First-principles data

Q: What does WC give for AlGaIn2P4 (Cm, No. 8) (same cell size and shape as In2GaAlAs4)?
A: The computed energy gap is 0.59 eV.
As measured, unstrained Al0.25Ga0.25In0.5P (alloy, F-43m) has a band gap of 2.25 eV (disordered alloy, at direct-indirect crossover composition).

Q: What does DFT (PBE) give for Cd2MgSe3 (P3m1, No. 156)?
A: The computed energy gap is 0.93 eV.

Task: estimate the DFT (PBE) result for Cu4InGa3O8 (P-3m1) (+1.5% biaxial strain in the (0001) plane).
Answer: computed energy gap 0.42 eV

Task: estimate the DFT (PBE) result for an isolated sheet of WSSe (both in-plane lattice constants changed by +0.5%).
Answer: computed energy gap 1.57 eV

Task: estimate the HSE06@PBE result for zinc-blende ZnO (+2% (111) biaxial strain, out-of-plane dimension fixed).
Answer: computed energy gap 2.21 eV
In the lab, unstrained ZnO (zinc blende, F-43m) shows a band gap of 3.27 eV.

Task: estimate the HSE06@PBE result for zinc-blende GaP (same cell size and shape as AlP).
Answer: computed energy gap 2.28 eV
Measurements on unstrained GaP (zincblende, F-43m) find a band gap of 2.25 eV (300 K).

Q: What does AM05 give for SiGe (R3m, No. 160)?
A: The computed energy gap is 0.53 eV.
Measurements on Si0.5Ge0.5 (alloy, amorphous) find an optical gap of 1.45 eV (film, hydrogenated a-Si,Ge:H, about 50 at.% Ge, glow discharge, Tauc plot).

Q: What does GW (G₀W₀@PBE) give for cubic TiPbO3?
A: The computed energy gap is 2.81 eV.

Q: What does BLYP give for GaFe2 (Cmmm, No. 65)?
A: The computed energy gap is 0.00 eV.

Q: What does PBEsol+D3(BJ) give for Hg3Sr3As2P (P-6, No. 174) (same cell size and shape as Ca3Hg3As2P)?
A: The computed energy gap is 0.00 eV.

Task: estimate the mBJ result for BiLiO3 (C2/c, No. 15).
Answer: computed energy gap 1.90 eV
Measurements on BiLiO3 (Pccn) find an optical gap of 1.7 eV (diffuse reflectance).

Q: What does hybrid DFT (HSE06) give for H12CuSnN2O6 (P-1, No. 2) ((100) biaxial strain, ε = +1.5%)?
A: The computed energy gap is 4.03 eV.